Calculated properties

r2SCAN meta-GGA predicts that YAgGa (C2/m) has a heat of formation of -0.54 eV atom⁻¹. r2SCAN meta-GGA predicts that HfMgB<sub>4</sub> (P6/mmm, hexagonal) has a heat of formation of -0.60 eV atom⁻¹. r2SCAN meta-GGA predicts that AgPd<sub>6</sub>Nb (P4/mmm, tetragonal) has a heat of formation of -0.30 eV atom⁻¹. r²SCAN+U+rVV10 gives V<sub>8</sub>FeCu<sub>7</sub>O<sub>32</sub> (Cm, monoclinic) a heat of formation of -1.56 eV atom⁻¹.